DFT results

At the DD-PBE0 on HSE06 geometries level, the Ga–Sn complex (Ga_{Si}–Sn_{Si}) in diamond cubic Si in Fd3̄m (charge 0, spin 1/2, about C3v symmetry, nucleus: Si with 3 Si at 2.34 to 2.36 Å and 1 Ga at 2.36 Å, 3.94 Å from the atom with the most spin, mean of 3 alike) (remark: probably depends on the cell's size) shows a net spin on the atom (in its Voronoi cell) of 0.022 electrons.
At the HSE06 level, Cr on Si's site in β-Si3N4 in P63/m (charge -2, spin 2, about Cs symmetry, nucleus: Si with 4 N at 1.64 to 1.76 Å, 3.08 Å from the atom with the most spin, mean of 2 alike) shows a net spin on the atom (in its Voronoi cell) of 0.019 electrons, a net s spin on the atom (in its PAW sphere) of 0.003 electrons, a net p spin on the atom (in its PAW sphere) of 0.005 electrons and a net d spin on the atom (in its PAW sphere) of 0.005 electrons.
At the r2SCAN on HSE06 geometries level, a Fe atom occupying a Si lattice site (Fe_{Si}) in 4H-SiC in P6₃mc (4H polytype, charge +1, spin 3/2, on the hexagonal site of Si, about C3v symmetry, nucleus: Si with 4 C at 1.87 to 1.91 Å, 3.09 Å from the atom with the most spin, mean of 6 alike) (remark: the ground state is unsure) shows a net spin on the atom (in its Voronoi cell) of 0.013 electrons.
According to PBEsol on HSE06 geometries, W at an interstitial site (Wᵢ) in m-HfO₂ (charge +3, spin 1/2, about C1 symmetry, nucleus: W with 7 O at 2.03 to 2.28 Å and 1 Hf at 2.52 Å, part of the defect and with the most spin) has a net spin on the atom (in its Voronoi cell) of 0.541 electrons.